Simulation summary

According to rev-vdW-DF2//r2SCAN+rVV10, the reaction Ru(acac)2(CO)2 → Ru(acac)2(CO)* + CO* (Ru(acac)2(CO)2 = bis(acetylacetonato)dicarbonylruthenium) on bare Pt(111) (1.67 nm² cell) (remark: r2SCAN+rVV10 missed its lab check on barriers; its electronic state is in doubt) has a transition-state energy (relative to the separated reactants) of -1.47 eV.
At the rev-vdW-DF2//r2SCAN+rVV10 level, the reaction [C7H8N]* + Ru(EtCp)2 → EtCp* + [C7H8N]Ru(EtCp) (Ru(EtCp)2 = bis(ethylcyclopentadienyl)ruthenium) at a full inhibitor layer of p-toluidine (bound by toluidine → C7H8N* + ½ H2; 4.0 per nm²) on clean (111) facet of Cu (1.48 nm² cell) (remark: not checked against measurements; a higher saddle may lie on the way; a surface atom is drawn up, over an unknown barrier; an inhibitor lifts off the surface, over an unknown barrier; from a constrained structure, not a true saddle; the products lie above the transition state) shows a transition-state energy (relative to the separated reactants) of 3.56 eV.
According to r2SCAN+rVV10, the reaction Ru(tmm)(CO)3 → Ru(tmm)(CO)2* + CO (Ru(tmm)(CO)3 = tricarbonyl(trimethylenemethane)ruthenium) at a full inhibitor layer of (3-aminopropyl)triethoxysilane (bound by APTES + H* → SiC7H18NO2* + C2H6O; 0.7 per nm²) on methylated a-SiO2 (SiOCH model) with 2.8 Si-CH3 and 1.4 OH per nm² (1.45 nm² cell) (remark: not checked against measurements; one patch of a glass that a learned potential made; the slab may have a lower form) has a transition-state energy (relative to the separated reactants) of 1.30 eV, an activation barrier (from the adsorbed state) of 1.95 eV, a shift of the transition-state energy by the inhibitor (inhibited less uninhibited surface, each at its best site) of 0.10 eV, a reaction energy (from the separated reactants to the adsorbed products) of 1.22 eV and a reaction energy (from the separated reactants to the separated products) of 1.44 eV.
According to rev-vdW-DF2//r2SCAN+rVV10, the reaction Hf(MeCp)2Me2 → C14H19Hf* + H* (by C-H scission; Hf(MeCp)2Me2 = dimethylbis(methylcyclopentadienyl)hafnium) at a full inhibitor layer of acetylacetone (enol) (bound by Hacac → C5H7O2* + ½ H2; 2.7 per nm²) on clean (110) facet of W (1.48 nm² cell) (remark: not checked against measurements) has a transition-state energy (relative to the separated reactants) of 1.60 eV, an activation barrier (from the adsorbed state) of 2.18 eV and a shift of the transition-state energy by the inhibitor (inhibited less uninhibited surface, each at its best site) of 3.66 eV.